Calculations on KBa3Hf2NbO10 (Amm2) with r2SCAN yield a total magnetic moment per atom of 0.0 μ_B/atom.

Calculations on BaPb2F6 (Pnma) with PET-MAD corrected by r2SCAN+U, by classical dynamics (remark: an upper limit) yield a log10 tracer self-diffusion coefficient of fluorine at 800 K with no defects introduced (DFT-corrected force-field MD, value or upper bound) of -7.61 cm²/s and a log σ_ion (or upper bound) for F in the ideal lattice at T = 800 K of -2.67 log₁₀ of S/cm.

With r2SCAN, against HSE06's band edges, we obtain for a Li-on-Zn substitution in Zn2PCl (Pna2_1) a defect donor level below the conduction band edge of 1.89 eV, an acceptor level above the VBM of 1.17 eV and a deepest defect energy level (above the VBM or below the CBM, whichever is closer) of 1.17 eV.

Calculations on Na3Cd2TaO6 (C2/m) with r2SCAN+rVV10 yield a ΔH_f of -2.1 eV/atom.

With HSE06, we obtain for InGaSeS2 (P-3m1) a calculated bandgap of 2.0 eV.

Calculations on La7Mn5Os4O24 (P1) with r2SCAN yield a volumetric mass density of 7.90 g/cm³, a ΔE vs. competing phases of 135 meV per atom and a cohesive energy of 6.11 eV/atom.

With PBEsol, we obtain for Ti5SiSb3 (P6_3/mcm) a calculated bandgap of 0.0 eV.

Calculations on TiWCo6 (P4/mmm) with r2SCAN yield a bulk modulus B_0 of 247 GPa.